Simulation summary

1. Mo3Si (Pm-3n, No. 223), migration of the Br interstitial, at the highest saddle for diffusion in three dimensions, Br next to 3 Mo and 2 Si: r²SCAN Bader charge of Br -0.83 e, Bader volume of Br 15.4 Å³
2. reaction AlH3(N(CH3)3)* → AlH3* + N(CH3)3* on Ru(0001) precovered with 2.5 acac per nm², 1.59 nm² cell, acac: acetylacetonate: RPBE//rev-vdW-DF2 (remark: the barrier may be too high, as the path starts above the reactants' lowest state; only an estimate, as no saddle converged) activation barrier from the adsorbed reactant 1.21 eV, energy of the transition state relative to the gas-phase reactant -0.39 eV
3. bare monoclinic HfO2(-111), C atom (in C3H8N; bonded to 3 H and N) of the adsorbed product of the step Hf(NEtMe)4 → Hf(NEtMe)3* + NEtMe*, coverage 0.76 per nm²: r2SCAN ΔSCF on r2SCAN+rVV10 geometries (remark: not checked against measurements; the product may have lower forms) core-level C 1s binding-energy shift (relative to C bonded to 3 H and N in gaseous Hf(NEtMe)4, a mean over 4 such atoms) -0.69 eV, initial-state part of the C 1s shift (relative to C bonded to 3 H and N in gaseous Hf(NEtMe)4, a mean over 4 such atoms) 0.35 eV, final-state (screening) part of the C 1s shift (relative to C bonded to 3 H and N in gaseous Hf(NEtMe)4, a mean over 4 such atoms) -1.04 eV
4. an O vacancy near the interface of orthorhombic HfO2(100) on amorphous SiO2, 0.7 Å into the orthorhombic HfO2 from interface 1: r²SCAN (remark: one site in one model; one charge is only metastable; the same calculation in HSE06 missed its lab check) transition level above valence band of orthorhombic HfO2 (-1/-2) 5.14 eV
5. a-InGaZnO4, H atom (neighbours Zn at 1.68 Å (which has 3 O), In at 1.99 Å (4 O); nearest O at 2.80 and 2.90 Å) at an O vacancy holding one H (charge -1; as H on metal; the missing O was bonded to 3 In and 1 Zn; nearest metals In at 1.7 Å, Zn at 1.7 Å, In at 2.1 Å, In at 2.5 Å and Ga at 3.6 Å): r²SCAN (remark: such values missed their lab check, which had only other elements; a learned potential made the glass; it may ionize in a larger cell; metals trap two of the electrons, and in HSE06 such forms are almost never as stable as charge +1) quadrupole coupling C_Q of ²H 0.045 MHz, field-gradient asymmetry η 0.52
6. gallium zinc oxide (amorphous, 1 Ga per 1 Zn), O atom (neighbours Ga at 1.83 Å (which has 4 O), Ga at 1.83 Å (4 O), Zn at 1.95 Å (4 O)), defect-free, quenched sample 5, 1 eV broadening, energy scale calibrated to ZnO's measured peak: r2SCAN with a full core hole (remark: not checked against measurements; a learned potential made the glass) peak cross-section of the O K-edge absorption (1st of 2 peaks) 1.47 Mb, peak cross-section of the O K-edge absorption (2nd of 2 peaks) 0.38 Mb
7. rearranged amorphous Si3N4 with NH2 and NH groups, one impact of a neutral 35 eV Ar atom, incident along the normal, on a line that passes 1.12 Å from N 4.2 Å below the top and 0.41 Å from Si 5.2 Å below the top, slab at 0 K, depths below the host's highest atom, negative above it: r2SCAN molecular dynamics (remark: one trajectory, not a mean; a learned potential made the glass) gain in potential energy (at 1 fs) -0.01 eV, gain in potential energy (at 6 fs) 0.06 eV, gain in potential energy (at 11 fs) 0.27 eV, gain in potential energy (at 16 fs) 0.59 eV, gain in potential energy (at 21.1 fs) 0.95 eV, gain in potential energy (at 26.2 fs) 2.24 eV
8. 4H-SiC, S at the C position, 4H polytype, charge +1, spin 1/2, on the hexagonal site of C, about Cs symmetry, nucleus: Si with 4 C at 1.88 to 1.89 Å, 2.71 Å from the atom with the most spin, mean of 2 alike: r2SCAN on HSE06 geometries net spin on the atom (in its Voronoi cell) 0.053 electrons
9. amorphous mixed oxide of indium, gallium and zinc in the atomic proportions 1:3:6, O atom (bonded to 1 Ga and 3 Zn; 3.00 Å from the defect) at an O vacancy holding one H (charge +1; as H on metal; the missing O was bonded to 1 Ga and 2 Zn; nearest metals Zn at 1.8 Å, Ga at 1.8 Å, Ga at 2.8 Å, Zn at 2.9 Å and Zn at 3.4 Å): HSE06 on r2SCAN geometries (remark: such values missed their lab check; a learned potential made the glass; the sign means little, as η is near 1) quadrupole coupling C_Q of ¹⁷O -3.27 MHz
10. oxidation of the Si–Ge bond in SiH3-GeH3 (a cluster model of SiGe) by aqueous H2O2 in the presence of HCl, 3 further explicit waters, etchant at 1 mol/L, its parts already together, one-step oxidation: ωB97M-V/SMD//B3LYP-D4 (remark: this method missed its lab check) electronic energy of the reactant complex relative to the separated reactants -17.1 kJ/mol, electronic energy of the transition state relative to the separated reactants (Si-O forms, Ge-O forms, Si-Ge breaks, O-O breaks and 2 H transfers) 86.2 kJ/mol, electronic energy of the product complex relative to the separated reactants -461.7 kJ/mol
11. α-cristobalite SiO2(101) with 2.4 OSiMe3 and 2.4 OH per nm², band of the antisymmetric Si-C stretch of CH3 bonded to Si (mixed with the rock of CH3 bonded to Si; motion of the slab's own bonds; one mode per cell) at the reacting site before the step O-H* + HfCl4 → O-HfCl3* + HCl, 1.6 nm² cell: r2SCAN+rVV10 (remark: not checked against measurements; one of several forms of this termination; less sure, as it couples to atoms that were held) infrared intensity (per cell, field normal to the surface) 3.1 km/mol
12. Al–(Me-amd) bond cleavage in Al(Me-amd)(C2H5)* on Al-terminated Ni2Al3(10-11), giving Al(C2H5)* + Me-amd*, Me-amd: N,N'-dimethylacetamidinate: rev-vdW-DF2 (remark: this method puts whole depositions too far uphill) reaction energy (each species adsorbed separately) 0.00 eV
13. gas-phase oxidative addition of CH4 to Ru(CH2CHCHCH2)(CO)2 to form RuH(CH2CHCHCH2)(CH3)(CO)2: PW6B95-D3(BJ)//ωB97X-D3(BJ) (remark: the same calculation in ωB97M-V missed its lab check on transition metals' reaction enthalpies; a species has a lower, rearranged form; the path may end in a higher isomer of the product) reaction enthalpy at 298 K 47.7 kJ/mol
14. W_Hf near the a-HfO2/monolayer WS2 interface, 5.7 Å into the amorphous HfO2 from interface 1, at a site bonded to 6 O, Fermi level at the VBM of monolayer WS2, against bcc W and hcp Hf: HSE06+D3(BJ) (remark: one site in one model; a hybrid's energy for a metal is a doubtful reference; not checked against measurements) formation energy (charge +2) 2.22 eV, formation energy (charge +1) 3.84 eV, formation energy (charge 0) 6.15 eV
15. pristine Pd(111), C atom (bonded to 3 C, and to Pd of the surface) of intact adsorbed Ru(EtCp)2, coverage 0.95 per nm²: PBEsol ΔSCF on r2SCAN+rVV10 geometries (remark: not checked against measurements; partly dissociated, with a bond stretched by over 18%) core-level C 1s binding-energy shift (relative to C bonded to 3 C and Ru in gaseous Ru(EtCp)2, after adding the adsorbate-free surface's work function) -0.56 eV
16. indium gallium oxide (amorphous, 1 In per 2 Ga), O atom (neighbours Ga at 1.82 Å (which has 4 O), Ga at 1.91 Å (5 O), In at 2.12 Å (6 O)), defect-free, quenched sample 6, 1 eV broadening, energy scale calibrated to ZnO's measured peak: LAK with a full core hole on r2SCAN geometries (remark: such values missed their lab check; a learned potential made the glass) onset of the O K-edge absorption (where the cross-section reaches 0.25 Mb) 532.12 eV, centroid of the O K-edge absorption (over 528 to 548 eV) 539.09 eV, peak energy of the O K-edge absorption (1st of 3 peaks) 534.3 eV, peak energy of the O K-edge absorption (2nd of 3 peaks) 538.5 eV, peak energy of the O K-edge absorption (3rd of 3 peaks) 541.1 eV